Calculated properties

compound  case  theory  remark  r(Ru-O) at the TS, bond formed [Å]  length of the shortest of 3 scissile Ru-O bonds in the transition-state geometry [Å]  Ru–O separation at the saddle point (longest of 3 bonds broken in the reaction) [Å]  lower-bound estimate of the imaginary harmonic frequency at the transition state [cm⁻¹]
Ru(10-10) with 1.1 O per nm² on its terrace  etch step *RuO2 + *O → RuO3(g) (the Ru is an adatom, and takes O from the terrace), 0.92 nm² cell  r2SCAN+rVV10  its electronic state is in doubt; r2SCAN+rVV10's magnetism here may be an artefact; the saddle may be that of another motion  3.01  1.84  4.13  114